| formula | space group | system | functional | remark | result |
|---|---|---|---|---|---|
| diamond(111), with one H on each top C atom | - | band of the antisymmetric C-H stretch of CH3 bonded to N (the lower in wavenumber of 2 such; 6 modes per cell) at the reacting site after the step C-H* + Hf(NMe2)4 → C-Hf(NMe2)3* + HNMe2, 0.9 nm² cell | PBEsol | the product may have lower forms | average length of the stretching bonds 1.113 Å |
| Si40C44H60 model of a-SiC:H at 42 at% H | - | reaction Si-C + H2S → Si-SH + H-C of one molecule with one Si-C bond, typical site, 1.88 Å Si–C bond between the attacked Si (bonded to 4 C) and the leaving C (bonded to 2 H and 2 Si, at 107°, 108° and 111° to the bond), molecule absent | r²SCAN+rVV10 | the glass is a bond-switching model | net atomic charge on the attacked Si (Bader) 2.72 e; QTAIM charge of the leaving C atom -1.46 e |
| Ru(C2H5)Cp(CO)2 adsorbed on Ru(0001) precovered with 7.5 CO per nm² | - | 1.59 nm² cell | rev-vdW-DF2 | - | nearest-neighbor distance from adsorbate Ru to surface Ru 2.76 Å; minimum adsorbate–surface C–Ru distance 2.01 Å; minimum adsorbate–surface O–Ru distance 2.17 Å; longest Ru–C bond in the adsorbed species 2.28 Å; maximum C–C bond distance in the adsorbate 1.51 Å; longest C–O bond in the adsorbed species 1.27 Å |
| the reaction Si2H6* → SiH3SiH2* + H* on Si-terminated TaSi2(10-12) precovered with 7.9 CH3 per nm² | - | 1.53 nm² cell | rev-vdW-DF2 | not checked against measurements; the surface itself rearranges; an adsorbed state may be short-lived; it may split as it lands; the layer rearranges into a higher form than its reference, and a lower one may exist; the layer has a lower arrangement that the search missed | reaction energy at infinite separation of the adsorbed species -1.31 eV |
| formation of [Sn(C2H4O7P2)(H2O)2]²⁻(aq) and H⁺(aq) from [Sn(C2H6O7P2)(OH)(H2O)]⁻(aq) | - | ligand, in any protonation state: 1-hydroxyethane-1,1-diphosphonate | PBE0-D3(BJ)/SMD//B3LYP-D4 with 12 explicit outer waters | the same calculation in ωB97M-V/SMD missed its lab check; the method's mean absolute error on like measurements is 2.2 log units | acid dissociation constant (pKa) at 25 °C -1.4 |
| rock salt AlN with Y on 25% of the cation sites | - | stress-free, one quasi-random Al36Y12N48 cell | r²SCAN+rVV10 | this method missed its lab check | energy above the wurtzite phase 161.4 meV per formula unit |
| amorphous HfO2 with 6.7 F per nm² | - | F atom (bonded to Hf of the surface) of reacted ClF3 (split into ClF2 (on Hf) and F (on Hf)), coverage 0.84 per nm² | PBEsol ΔSCF on r²SCAN+rVV10 geometries | not checked against measurements; one small patch, and a learned potential made the glass; the surface is metastable, as it has a lower form; other products may be lower | F 1s core-level shift vs. the mean of the 3 F atoms bonded to Cl in gas-phase ClF3 -3.34 eV |
| indium gallium zinc oxide | R3m | Na atom occupying a Ga lattice site (NaGa), single-mode RTA at T = 300 K, ordered approximant, net defect charge -2 e, 1×10²⁶ defects/m³, e-ph scattering omitted | r²SCAN + T-matrix and Boltzmann transport | this method missed its lab check on dopants that give free carriers; the defect's scattering is probably a little low; the real, disordered material conducts heat much less well | phonon mean free path Λ corresponding to a normalized cumulative thermal conductivity of 50% 190 nm |
| α-cristobalite SiO2(101) surface with 4.9 single silanol groups/nm² | - | reaction Ga-O-H* + Zr(NMe2)4 → Ga-O-Zr(NMe2)3* + HNMe2 (next cycle's ligand exchange; following O-H* + GaMe3 → O-GaMe2* + CH4 and then O-GaMe2* + H2O → O-GaMe(OH)* + CH4 and then O-GaMe(OH)* + H2O → O-Ga(OH)2* + CH4; the grafted Ga is bonded to one O and one OH of the surface), periodic cell with a 1.63 nm² cross section | transition-state theory on r²SCAN+rVV10 | this method missed its lab check on barriers; a lower path may exist; other bonds change too; the products lie above the transition state; the starting surface has a lower form | log_10 k(100 °C) for barrier crossing by the adsorbed reactant (k in s⁻¹) 5.7; log_10 k(200 °C) for barrier crossing by the adsorbed reactant (k in s⁻¹) 7.3; log_10 k(300 °C) for barrier crossing by the adsorbed reactant (k in s⁻¹) 8.3; log_10 k(400 °C) for barrier crossing by the adsorbed reactant (k in s⁻¹) 9.0 |
| hydroxylated MgO(111) (13.1 bridging OH/nm²) after OH → Br exchange at 1.1 sites per nm² | - | lateral cell area of 0.92 nm² | r²SCAN+rVV10 | - | E_v of the slab's upper half relative to E_vac -5.18 eV; lowest unoccupied state in the upper half of the slab, referenced to the vacuum level -0.89 eV |
| oxidative addition reaction IrH(PF3)3 + SiH4 → IrH2(SiH3)(PF3)3 in the gas phase | - | - | collision theory for hard spheres 5 Å across | not checked against measurements; no saddle was found, and the real rate may be far lower; may be far slower at low pressure | log10 of the upper-bound bimolecular rate constant in cm³/(molecule·s) at 100 °C (high-pressure limit) -9.4; log10 of the upper-bound bimolecular rate constant in cm³/(molecule·s) at 200 °C (high-pressure limit) -9.3; log10 of the upper-bound bimolecular rate constant in cm³/(molecule·s) at 300 °C (high-pressure limit) -9.3; log10 of the upper-bound bimolecular rate constant in cm³/(molecule·s) at 400 °C (high-pressure limit) -9.3 |
| zircon-type hafnium silicate | - | defect pair of a H interstitial and an Y atom occupying a Hf lattice site (H_i–Y_Hf), charge +1, spin 1/2, about C1 symmetry, nucleus: Hf with 8 O at 2.05 to 2.30 Å, 2.18 Å from the atom with the most spin | HSE06 | the isotropic part lacks core polarization | principal component of A(¹⁷⁷Hf) with the smallest absolute value -16.2 MHz; hafnium-177 hyperfine interaction tensor eigenvalue with the middle absolute value -16.9 MHz; largest-magnitude principal value of the ¹⁷⁷Hf hyperfine tensor -18.7 MHz |
| Al(CH3)2Cl* dissociation to Al(CH3)2* + Cl* on the Al/Ni termination of NiAl(110), EtCp-precovered at 3.0 nm⁻² | - | simulation cell of 1.64 nm² in the surface plane | r²SCAN+rVV10//rev-vdW-DF2 | the same calculation in rev-vdW-DF2 missed its lab check on clean surfaces' barriers; getting through the layer probably has a higher barrier | E_TS − E(gas-phase reactant) 0.03 eV |
| V/1T-TiS2 monolayer with one upper-face S monovacancy (one V atom, no substrate) | - | - | RPBE on r²SCAN+rVV10 geometries | not checked against measurements; a trap on the path costs more to leave; assumes that the spin changes freely | penetration barrier from above, relative to the landing site 0.64 eV; penetration barrier from below, relative to the landing site 1.18 eV |
| Si(100)-(2×1) with Br-saturated dimers (1 Br on each dimer Si) | - | one impact of a neutral 5 eV Cl atom, normal-incidence trajectory, lateral offset 0.93 Å from Br (2.1 Å above top) and 0.70 Å from Si (at top), T = 0 K, evaluated when the force on the projectile is greatest | r²SCAN+rVV10 on r²SCAN geometries | not checked against measurements; one trajectory, not a mean | E_pot relative to the resting slab plus the isolated projectile 2.56 eV |
| Al3GaP4 | P-43m | Ge atom occupying an Al lattice site (GeAl), ordered phase of the alloy, optimal growth conditions for incorporation, chemical potentials of 0 eV (Ge) and -1.45 eV (Al) relative to their elemental references | r²SCAN with HSE06 band edges + a hydrogenic model with r²SCAN's band mass | not checked against measurements | defect formation energy at the valence band maximum (q = 0) 0.99 eV |
| substitutionally Ga-doped Σ9 (221)[1-10] symmetric tilt boundary in fcc Ag | - | 80-site bicrystal (narrowest width 5.8 Å, GBs 14 Å apart) with one Ga per 0.51 nm² of GB, stretched normal to the GB plane at 0 K with the lateral cell vectors frozen | PBEsol | not checked against measurements | last normal stress before it first gives way 8.8 GPa |
| chlorine incorporated in place of oxygen in an amorphous oxide of In, Ga and Zn in the atomic ratio 1:4:1 | - | - | HSE06 | a learned potential made the glass; not checked against measurements; a lower hop is often missed; one hop doesn't show how mobile it is | σ(E_m,min) over sites, Cl single hop, q = +1 0.35 eV |
| gas-phase protolysis Ru(CH3)Cp(CO)2 + N2H4 → Ru(NH2NH)(CH3)(CO)2 + CpH | - | - | PW6B95-D3(BJ)//ωB97X-D3(BJ) | the same calculation in ωB97M-V missed its lab check on transition metals' reaction enthalpies | reaction enthalpy ΔH_r (298 K) 140.8 kJ mol⁻¹ |
| β-Si3N4(0001) with 6.0 NH2 and 6.0 NH per nm² | - | band of the antisymmetric N-H stretch of hydrogen-bonded NH2 bonded to Hf and Si (one mode per cell) at the reacting site after the step N-HfCl3* + N2H4 → N-HfCl2(NHNH2)* + HCl (earlier: HfCl4 binds at N-H and loses Cl as HCl), 1.5 nm² cell | PBEsol | not checked against measurements; the product may have lower forms | infrared intensity per cell for polarization perpendicular to the surface 0.0 km/mol |
| Be-doped orthorhombic Pbcn HfO2 with 3.12% of cation sites doped and charge-compensating O vacancies on 1.56% of O sites | - | lattice-matched to the polar phase's (001) plane under -2% biaxial strain, own minimum-energy orientation, cation disorder from a single Hf31BeO63 SQS | HSE06 on r²SCAN+rVV10 geometries | not checked against measurements | energy of the highest filled state with respect to the polar Pca2_1 film's, with the anions as the alignment reference -0.20 eV; CBM position referenced to the CBM of the polar Pca21 film, using anion alignment 0.07 eV |
| rhombohedral lanthanum aluminate | R-3c | Ce atom occupying an Al lattice site (CeAl) | r²SCAN with HSE06 band edges | such peaks were too low in GaN; not checked against measurements | peak photon energy emitted if hole capture by the 0 charge state is radiative 3.47 eV |
| amorphous Ga-Zn oxide (Ga:Zn = 2:1) | - | O atom (neighbours Ga at 1.88 Å (which has 4 O), Ga at 1.93 Å (5 O), Zn at 1.94 Å (4 O)), defect-free, quenched sample 6, 1 eV broadening, energy scale calibrated to ZnO's measured peak | r²SCAN with half a core hole | such values missed their lab check; a learned potential made the glass | leading-edge position of the O K-edge XAS at σ_abs = 0.25 Mb 532.49 eV; O K-edge XAS centroid (528–548 eV) 539.03 eV; E_peak (O K-edge XAS, peak 1 of 2) 534.8 eV; hν at the 2nd of 2 O K-edge absorption maxima 540.1 eV |
| amorphous mixed oxide of indium, gallium and zinc in the atomic proportions 1:2:1 | - | In atom (bonded to 6 O at 2.12 to 2.23 Å), pristine, quenched model 5 | r²SCAN with semicore states | such values missed their lab check, which had only other elements; a learned potential made the glass | nuclear quadrupole interaction constant C_Q(¹¹⁵In) 189 MHz |